Calculated properties

We ran rSCAN on PtNiSi$_{4}$ (platinum nickel silicide) in R$\bar{3}$m (under 2.5 GPa) and found that its density of electronic states g(E) within roughly 0.2 eV on either side of the Fermi level is 0.301 states/eV per atom.
We ran RPBE on bcc Ta and found that its density of electronic states g(E) within roughly 0.2 eV on either side of the Fermi level is 1.345 states/eV per atom and its Fermi velocity averaged over the Fermi surface is 5.869 10⁵ m/s.
We ran DFT-r2SCAN on LaPd$_{2}$Sb$_{2}$ (lanthanum palladium antimonide) in P4/nmm (under biaxial strain of -0.5% in the (100) plane) and found that its density of electronic states g(E) within roughly 0.2 eV on either side of the Fermi level is 0.341 states/eV per atom, its strain-induced change in total energy is 0.347 meV atom⁻¹ and its average in-plane stress (σ$_{xx}$ + σ$_{yy}$)/2 (tensile > 0) is -0.594 GPa.
When Au in Fm-3m is calculated with DFT-PBE, the density of electronic states g(E) within roughly 0.2 eV on either side of the Fermi level is 0.285 states/eV per atom and the Fermi velocity averaged over the Fermi surface is 13.38 10⁵ m/s.
We ran DFT-PBE on the Ru-Co-Pt-Ni compound RuCoPtNi in Pmmm (with the lattice vectors of FeCoPtNi) and found that its density of electronic states g(E) within roughly 0.2 eV on either side of the Fermi level is 1.520 states/eV per atom, its spin polarization near the Fermi level is -10.65 % and its largest local magnetic moment (spin contribution) is 1.264 μB.
We ran DFT-PBE on the Co-Pd-Cu compound CoPdCu in P$\bar{3}$m1 (under biaxial strain of -1.5% in the (0001) plane) and found that its density of electronic states g(E) within roughly 0.2 eV on either side of the Fermi level is 0.900 states/eV per atom, its spin polarization near the Fermi level is -59.80 % and its largest local magnetic moment (spin contribution) is 1.714 μB.
When the Ni-Hg-Sn compound Ni$_{6}$HgSn in R$\bar{3}$m is calculated with DFT (LDA) (remark: doubtful), the density of electronic states g(E) within roughly 0.2 eV on either side of the Fermi level is 0.823 states/eV per atom.
We ran revPBE on LuAuGe in P63mc (+1.5% uniaxial strain along [11-20], other dimensions held) (remark: doubtful) and found that its density of electronic states g(E) within roughly 0.2 eV on either side of the Fermi level is 0.152 states/eV per atom.
When NbO2 in I41/amd is calculated with DFT-PBE, the density of electronic states g(E) within roughly 0.2 eV on either side of the Fermi level is 0.264 states/eV per atom.
We ran DFT-PBEsol on CsCl-type MgTl (under biaxial strain of -0.75% in the (001) plane) and found that its density of electronic states g(E) within roughly 0.2 eV on either side of the Fermi level is 0.374 states/eV per atom, its Fermi velocity averaged over the Fermi surface is 13.14 10⁵ m/s and its average in-plane stress (σ$_{xx}$ + σ$_{yy}$)/2 (tensile > 0) is -0.430 GPa.
We ran DFT (LDA) on BCOs in P$\bar{6}$m2 (with the lattice vectors of MnBC) and found that its density of electronic states g(E) within roughly 0.2 eV on either side of the Fermi level is 0.811 states/eV per atom and its Fermi velocity averaged over the Fermi surface is 4.357 10⁵ m/s.
We ran DFT-PBEsol on TiWRu$_{2}$N$_{2}$ (titanium tungsten ruthenium nitride) in P4mm and found that its density of electronic states g(E) within roughly 0.2 eV on either side of the Fermi level is 0.697 states/eV per atom.
We ran optB88-vdW on VTaGe$_{2}$ (vanadium tantalum germanide) in R$\bar{3}$m and found that its density of electronic states g(E) within roughly 0.2 eV on either side of the Fermi level is 1.068 states/eV per atom, its Fermi velocity averaged over the Fermi surface is 2.334 10⁵ m/s, its spin polarization near the Fermi level is 31.93 % and its largest local magnetic moment (spin contribution) is 0.845 μB.
When MgCdGa in I-4m2 is calculated with DFT-PBEsol, the density of electronic states g(E) within roughly 0.2 eV on either side of the Fermi level is 0.426 states/eV per atom and the Fermi velocity averaged over the Fermi surface is 11.21 10⁵ m/s.
We ran DFT-PBE on the Mg-Au compound Mg$_{3}$Au in P6$_{3}$/mmc (under biaxial strain of +1.6% in the (0001) plane) and found that its density of electronic states g(E) within roughly 0.2 eV on either side of the Fermi level is 0.323 states/eV per atom, its strain-induced change in total energy is 4.588 meV atom⁻¹ and its average in-plane stress (σ$_{xx}$ + σ$_{yy}$)/2 (tensile > 0) is 2.165 GPa.
We ran PBE+D3(BJ) on Mo$_{2}$S$_{3}$Se$_{3}$Ti in P3m1 and found that its density of electronic states g(E) within roughly 0.2 eV on either side of the Fermi level is 0.163 states/eV per atom.
When Sc4GeAlC2 in P-6m2 is calculated with DFT-PBE, the density of electronic states g(E) within roughly 0.2 eV on either side of the Fermi level is 0.420 states/eV per atom.
When layered perovskite Sr2MoO4 in I4/mmm (at 4 GPa) is calculated with DFT-PBEsol, the density of electronic states g(E) within roughly 0.2 eV on either side of the Fermi level is 0.340 states/eV per atom.
When a free-standing 2D crystal of ordered Ta$_{0.5}$Nb$_{0.5}$SSe (in-plane strain: +1.6%, biaxial) is calculated with DFT (LDA), the density of electronic states g(E) within roughly 0.2 eV on either side of the Fermi level is 0.538 states/eV per atom, the strain-induced change in total energy is 5.381 meV atom⁻¹ and the mean in-plane 2D stress (positive = tensile) is 1.680 N/m.
We ran DFT-PBE on NiIrGe (nickel iridium germanide) in P4/nmm (with the lattice vectors of RuIrGe) and found that its density of electronic states g(E) within roughly 0.2 eV on either side of the Fermi level is 0.968 states/eV per atom.
We ran AM05 on Ni$_{2}$OS in P$\bar{6}$m2 (under 10 GPa) and found that its density of electronic states g(E) within roughly 0.2 eV on either side of the Fermi level is 0.519 states/eV per atom.
When VSnS$_{4}$ (vanadium tin sulfide) in Cmmm (with the lattice vectors of NbSnS$_{4}$) is calculated with DFT-PBEsol, the density of electronic states g(E) within roughly 0.2 eV on either side of the Fermi level is 0.546 states/eV per atom, the spin polarization near the Fermi level is 80.11 % and the largest local magnetic moment (spin contribution) is 1.131 μB.
We ran WC on rock-salt NZr in Fm$\bar{3}$m (biaxially strained by +2.4% in the (001) plane, cell otherwise fixed) and found that its density of electronic states g(E) within roughly 0.2 eV on either side of the Fermi level is 0.344 states/eV per atom, its Fermi velocity averaged over the Fermi surface is 9.852 10⁵ m/s, its strain-induced change in total energy is 27.72 meV atom⁻¹ and its average in-plane stress (σ$_{xx}$ + σ$_{yy}$)/2 (tensile > 0) is 14.05 GPa.
When MoAs$_{2}$ (molybdenum arsenide) in I4/mmm is calculated with PBE+D3(BJ), the density of electronic states g(E) within roughly 0.2 eV on either side of the Fermi level is 0.677 states/eV per atom and the Fermi velocity averaged over the Fermi surface is 5.567 10⁵ m/s.